Calculated properties

With HSE06, we obtain for Ta_Ti in ordered PbZr0.5Ti0.5O3 (#160) (with the pure elements as reservoirs) (remark: a hybrid suits this metal reservoir poorly; not checked against measurements) a formation energy with Fermi level in mid gap of -0.31 eV, a most stable charge with Fermi level in mid gap of 1 e and a formation energy with Fermi level at valence band top (charge +1) of -2.27 eV.

With rev-vdW-DF2, we obtain for SiF3I adsorbed on Si-terminated t-MoSi2(112) a zero-point energy change on adsorption of 0.02 eV, a net Bader charge on the adsorbate of -0.04 e, a work function change on adsorption (one adsorbate per 1.24 nm²) of 0.09 eV and a highest harmonic wavenumber of the adsorbate of 942 cm-1.

Calculations on Ga in place of one Si atom in the top plane of the Co/Si-terminated CoSi(100) surface with RPBE on rescaled rev-vdW-DF2 geometries (remark: the same calculation in rev-vdW-DF2 missed its lab check on pure metals) yield a segregation energy (from the like site 4.4 Å deep, negative if this site is favored) of -0.47 eV.

With HSE06, we obtain for Re_Ga in ZnGaInO4 (#10) (Ga and Zn ordered in rows, charge +3, spin 1/2, about Cs symmetry, nucleus: Re with 5 O at 1.79 to 2.08 Å, part of the defect and with the most spin) a net spin on the atom (in its Voronoi cell) of 0.681 electrons, a net s spin on the atom (in its PAW sphere) of 0.007 electrons, a net p spin on the atom (in its PAW sphere) of 0.003 electrons and a net d spin on the atom (in its PAW sphere) of 0.697 electrons.

Calculations on the gas-phase reaction BMe3(NHMe2) → BMe3 + HNMe2 with PBE0-D3(BJ) yield a B-N distance to the leaving ligand in the reactant of 1.688 Å, a total Wiberg-Mayer bond order to the leaving ligand of 0.66, a relaxed force constant of the bond that breaks of 136 N/m, a Bader charge on the leaving ligand in the reactant of 0.08 e and an electronic dissociation energy to unrelaxed fragments of 177 kJ/mol.

Calculations on Zn impurity at the bcc Mo Σ9 (114)[1-10] symmetric tilt GB (substituting for Mo, 4.75 solute atoms per nm²) with LAK + Landauer transport (remark: the same calculation in r2SCAN missed its lab check on pure metals' clean boundaries; may not be converged) yield a specific resistance added to the clean boundary's of 0.080 fΩ m², a specific resistance of 1.04 fΩ m², a mean electron reflection probability of 55.2 % and a Landauer conductance per area of 0.5312 ×10¹⁵ S/m².

Calculations on Be-doped GaN (P63mc, 2.78% of Ga sites substituted, 1.2×10²¹ cm⁻³) (periodic array of neutral dopants, at the undoped r2SCAN lattice, no spin-orbit coupling) with r2SCAN (remark: not checked against measurements) yield a dopant scattering potential for holes (rms matrix element times cell volume, between states 0.61 Å⁻¹ apart and 0.17 eV from the band edge) of 24 eV Å³.

Calculations on B_Si in 3C-SiC (#216) (with the pure elements as reservoirs) with HSE06 (remark: not checked against measurements) yield a formation energy with Fermi level in mid gap of 2.33 eV, a most stable charge with Fermi level in mid gap of -1 e, a formation energy with Fermi level at valence band top (charge 0) of 3.04 eV and a formation energy with Fermi level at valence band top (charge -1) of 3.45 eV.

Calculations on the gas-phase reaction TeH(vinyl) → TeH2 + C2H2 with transition-state theory on PBE0-D3(BJ) (remark: not checked against measurements) yield a log10 of the high-pressure rate constant in s⁻¹ (200 °C) of -12.9, a log10 of the high-pressure rate constant in s⁻¹ (300 °C) of -8.0 and a log10 of the high-pressure rate constant in s⁻¹ (400 °C) of -4.6.

With HSE06, we obtain for v_Ti in anatase TiO2 (in its lowest form at each charge) (remark: a doubtful state; an unsure charge correction; not checked against measurements) a pressure coefficient of the transition level's height above the valence band (0/-4) of -5 meV/GPa and a pressure coefficient of the transition level's depth below the conduction band (0/-4) of 4 meV/GPa.

Calculations on the 180° domain boundary on (21-30) in wurtzite AlN (an IDB* with a kink every 2½ cells, whose step moves those kinks, at -3% biaxial strain across the polar axis) with r²SCAN+rVV10 yield a mean bond length of Al (inside a domain) of 1.861 Å, a mean bond length of Al (at the wall) of 1.851 Å and a mean bond length of Al (at the moving wall's transition state) of 1.847 Å.

With transition-state theory on ωB97M-V//r²SCAN+rVV10, we obtain for the reaction C3H9OSi* + H2 → C3H10OSi + H* at a full inhibitor layer of (dimethylamino)trimethylsilane (bound by SiMe3(NMe2) + H* → SiC3H9* + C2H7N; 2.7 per nm²) on amorphous WO3 with an OH density of 4.1 nm⁻², as a model of native W oxide (1.46 nm² cell, gas at 10 Pa) (remark: r2SCAN+rVV10 missed its lab check on layers' densities and losses; one patch of a glass that a learned potential made; the loss may only thin the layer; with estimated vibrations) a log10 of the net rate per site in s⁻¹, ignoring competing reactions (150 °C) of -26.9, a log10 of the net rate per site in s⁻¹, ignoring competing reactions (250 °C) of -21.4, a log10 of the net rate per site in s⁻¹, ignoring competing reactions (350 °C) of -17.6 and a log10 of the net rate per site in s⁻¹, ignoring competing reactions (450 °C) of -14.8.

Calculations on the reaction [C5H14NSi]* + Hf(OtBu)4 → OtBu* + [C5H14NSi]Hf(OtBu)3* (Hf(OtBu)4 = tetrakis(tert-butoxo)hafnium) at a full inhibitor layer of (dimethylamino)trimethylsilane (bound by SiMe3(NMe2) → SiC5H14N* + ½ H2; 1.9 per nm²) on clean Ru(0001) surface (1.57 nm² cell, gas at 10 Pa) with transition-state theory on optB88-vdW//r²SCAN+rVV10 (remark: not checked against measurements; a structure isn't fully relaxed; from a constrained structure, not a true saddle; the final products' energy is unknown; with estimated vibrations) yield a log10 of the net rate per site in s⁻¹, ignoring competing reactions (150 °C) of -24.8, a log10 of the net rate per site in s⁻¹, ignoring competing reactions (250 °C) of -21.1 and a log10 of the net rate per site in s⁻¹, ignoring competing reactions (350 °C) of -18.5.

Calculations on the v_O-H_i complex in Si2N2O (#36) (charge -2, spin 1/2, about C1 symmetry, nucleus: Si with 1 H at 1.56 Å, 3 N at 1.89 to 2.03 Å and 1 Si at 2.29 Å, with the most spin) with HSE06 (remark: the isotropic part lacks core polarization) yield an isotropic ²⁹Si hyperfine coupling a of -83.0 MHz and an axial ²⁹Si hyperfine coupling b (A∥ = a + 2b) of -25.8 MHz.

Calculations on an O atom (bonded to 3 Ga; 3.94 Å from the defect) at interstitial H (charge -1; as a hydroxyl; nearest metals Ga at 2.4 Å, Ga at 2.7 Å, Ga at 3.6 Å, Ga at 3.7 Å and Ga at 3.7 Å) in Ga2O3 in the amorphous state with r2SCAN (remark: not checked against measurements; a learned potential made the glass; metals trap two of the electrons, and in HSE06 such forms are almost never as stable as charge +1; without the cell's charged background, about 0.2 eV higher per unit of positive charge; with the core hole its sign may differ) yield an initial-state O 1s binding-energy shift (relative to its element's mean in the defect-free film) of -0.23 eV and an initial-state O 1s binding-energy shift (relative to the same atom without the defect) of -0.12 eV.

With transition-state theory on ωB97M-V//r²SCAN+rVV10, we obtain for the reaction Ru(tmm)(CO)3 → Ru(tmm)(CO)2* + CO (Ru(tmm)(CO)3 = tricarbonyl(trimethylenemethane)ruthenium) on a-HfO2 with a surface OH coverage of 6.7 per nm² (1.19 nm² cell, gas at 10 Pa) (remark: r2SCAN+rVV10 missed its lab check on sticking probabilities; one patch of a glass that a learned potential made; with estimated vibrations) a Arrhenius activation energy of the reaction from the adsorbed state (250 °C) of 1.62 eV, a log10 of the rate constant of the reaction from the adsorbed state in s⁻¹ (250 °C) of -3.0, a log10 of the reverse rate constant in s⁻¹ (250 °C) of 6.7 and a log10 of the reaction probability per collision (250 °C) of -12.1.